DFT results

r2SCAN+rVV10 predicts that ICl (space group P21/c) has an electron DOS mass m_de of 2.5 mₑ, an effective density of states in the conduction band at 300 K of 1e+20 cm⁻³, an energy separation between the two lowest conduction bands of 0.00 eV, a hole effective mass of 3.9 mₑ, a density-of-states mass m_d* for holes of 5.8 mₑ and a 300 K effective density of valence-band states N_V of 3.5e+20 cm⁻³.
r2SCAN+rVV10 predicts that LiGaHfCl6 (space group P-31c) has an electron DOS mass m_de of 2.5 mₑ, an effective density of states in the conduction band at 300 K of 1e+20 cm⁻³, an energy separation between the two lowest conduction bands of 0.16 eV, a hole effective mass of 0.80 mₑ, a density-of-states mass m_d* for holes of 0.77 mₑ and a 300 K effective density of valence-band states N_V of 1.7e+19 cm⁻³.
r2SCAN gives Rb2Cu(H2P2O7)2·2H2O (space group P-1) an electron DOS mass m_de of 16 mₑ, an effective density of states in the conduction band at 300 K of 1.6e+21 cm⁻³, an energy distance to the next-lowest conduction band with the same spin orientation of 3.10 eV, an opposite-spin CB edge relative to the overall CB minimum of 3.10 eV, a density-of-states mass m_d* for holes of 11 mₑ and a 300 K effective density of valence-band states N_V of 9.7e+20 cm⁻³.
r2SCAN+rVV10 predicts that Na2TlAsCl6 (space group R3) has an electron DOS mass m_de of 7.6 mₑ, an effective density of states in the conduction band at 300 K of 5.2e+20 cm⁻³, an energy separation between the two lowest conduction bands of 0.00 eV, a hole effective mass of 0.94 mₑ, a density-of-states mass m_d* for holes of 0.90 mₑ and a 300 K effective density of valence-band states N_V of 2.1e+19 cm⁻³.